{"formula": "CuInGe₂P₄", "sg": "No. 82", "case": "compare: mixture", "xc": "BEEF-vdW", "energy of formation ΔEf at the BEEF-vdW level [eV atom⁻¹]": -0.129, "σ(ΔEf) over the BEEF-vdW ensemble [eV atom⁻¹]": 0.026, "ensemble uncertainty of the reaction energy for formation from the competing phases [meV per atom]": 2, "ensemble probability of stability against decomposition into its competing phases [%]": 22}